Calculated properties

transition-state theory on r2SCAN+rVV10 gives one CH4 molecule in non-crystalline silicon oxycarbide containing 9 atom % C but no H (simulation cell Si42C10O64) (at one cell's limiting aperture, a ring window of 10 Si, 1 C and 9 O atoms, centered 2.34 Å from the closest atom of the undeformed glass, nearest contact H–O 2.04 Å) (remark: not checked against measurements; the glass is a bond-switching model; may hold only below about 10^5 Pa; uncertain by an order of magnitude or more; a real film may be far more permeable) a log10 of the permeability in mol/(m s Pa) (that cell's, dilute gas, 25 °C) of -37.3.
r2SCAN on PBEsol geometries gives randomly placed Ti atoms on Si sites in TiSi2 [Cmcm] (6.1 per 100 lattice sites, or 9% of the Si sites) a rough share of the projected density of states at the Fermi level (on Ti) of 89 % and a rough share of the projected density of states at the Fermi level (on Si) of 11 %.
B2GP-PLYP-D3(BJ)//ωB97X-D3(BJ) gives the gas-phase dissociative ionization e⁻ + ScCl3(SMe2) → ScCl2(SMe2) + Cl⁺ + 2 e⁻ (remark: not checked against measurements) a thermochemical threshold energy at 0 K of 18.34 eV.
CCSD(T)//PBE0-D3(BJ) gives the gas-phase reaction HfBr4 + H2S → HfBr3(SH) + HBr (remark: not checked against measurements) a reaction enthalpy at 298 K of 66.3 kJ/mol.